crystal, space group, case, measured, functional, remark, result
In₂AsSb, "R3m, rhombohedral", "(112̄0) surface plane, 6.7 Å thick film", -, PBE+D3(BJ), doubtful: it includes the strain energy of another functional's geometry, surface formation energy 0.57 J/m2
Ta₂ReMoS₈, "Cm, monoclinic", -, -, DFT (PBE), doubtful: it includes the strain energy of another functional's geometry, mixing energy relative to TaMoS₄ and TaReS₄ in the Pm structure -8.512 meV per atom
SnO₂, -, "P(O) defect in a sheet, 7.14% P substitution", -, DFT (PBEsol), doubtful, electron affinity 6.70 eV
ZrGe₂Si₃N₈, "C2/m, monoclinic", -, -, DFT (LDA), doubtful: it includes the strain energy of another functional's geometry, mixing energy relative to Ge₃Si₃N₈ and Zr₃Si₃N₈ in the R3̄m structure 71.17 meV per atom
BiSeCl, Pnma, "(010) surface, 4.2 Å film", -, HSE06@PBE, -, electron affinity 3.24 eV
sinoite (Si₂N₂O), -, -, -, DFT (PBEsol), -, theoretical band gap 4.94 eV
Cu₂SSe, "P3m1, trigonal", "neutral V(S) defect (site 2 of 3), relative to the pure elements, supercell of 36 atoms", -, DFT (PBE), -, E_form 1.35 eV
CrTiHfN3, Imm2, -, -, DFT (PBEsol), -, total magnetic moment per atom 0.33 μB/atom
Ti₂CuAl, "Pmmm, orthorhombic", -, -, DFT (PBE), -, lattice parameter along the a axis 2.909 Å; b-axis lattice constant 3.906 Å; c-axis length 5.365 Å
Mg₂Hg₂SeTe₃, "Pmm2, orthorhombic", -, -, PBEsol+D3(BJ), -, theoretical band gap 0.61 eV
ZrCuSi2, P4/nmm, -, -, PET-OMat-S (machine-learned potential), -, mean atomic volume 15.5 Å3/atom
Ge₂Si, "I4̄m2, tetragonal", "Sb(Ge) defect (next to 4 Si), 12.5% Sb substitution", -, DFT (r2SCAN), -, theoretical widest band gap in the vicinity of the Fermi level 0.613 eV; theoretical energy gap between occupied and unoccupied states 0.000 eV
ZrTi3O8, Pm, -, -, DFT (r2SCAN), -, lattice parameter along the a axis 6.040 Å; b-axis lattice constant 3.799 Å; c-axis length 9.194 Å
chalcopyrite ZnGeAs₂, -, -, "density = 5.32 g/cm³ (chalcopyrite), a = 5.672, c = 11.153 Å (chalcopyrite, 298 K)", DFT (PBE), -, ρ 5.092 g/cm^3; ⟨dNN⟩ 2.479 Å; lattice parameter along the a axis 5.749 Å; c-axis length 11.36 Å; mean bond length at the As site for 4-fold coordination 2.479 Å
MgZn3S4, Pmn21, -, -, DFT (PBEsol), -, mean atomic volume 20.0 Å3/atom
Ba2SrCaTi4O12, I4/mmm, -, -, DFT (PBEsol), -, theoretical band gap 1.82 eV
LiGaSe2, R3m, "(11-20) surface, 12.2 Å film", -, DFT (PBEsol), -, electron affinity 4.71 eV
LiInAg₆O₄, "R3̄m, rhombohedral", -, -, DFT (PBE), -, mean atomic volume 18.6 Å3/atom
Ca, -, "(110) film, about 14 Å thick, with Sr for the outermost Ca", -, DFT (PBEsol), -, ⟨dNN⟩ 3.820 Å; thickness d from the bottommost to the topmost atom 11.92 Å; substituent–host NN distance in the slab 3.979 Å
PbC₂O₄, "P1̄, triclinic", "two-dimensional crystal, 1 layer thick", -, DFT (PBE), -, electron affinity 2.83 eV
NbMoAs4, C2/m, -, -, DFT (PBE), -, shortest interatomic distance 2.767 Å
SrPtAs, "P6₃/mmc, hexagonal", "(112̄0) surface plane, 4.3 Å thick film", -, DFT (PBE), doubtful, electronic DOS in a window of about ±0.4 eV centered on the Fermi energy 0.594 states/eV per atom
Hf₄SnGeSi₂O₁₆, "P4̄m2, tetragonal", "neutral V(O) defect (site 2 of 4), 24-atom supercell", -, PBE0@PBE, -, theoretical widest band gap in the vicinity of the Fermi level 4.240 eV; theoretical energy gap between occupied and unoccupied states 4.240 eV
AgCu₂AuSn₂, "I4mm, tetragonal", "(100) surface plane, 4.1 Å thick film", -, DFT (PBEsol), -, theoretical band gap 0.00 eV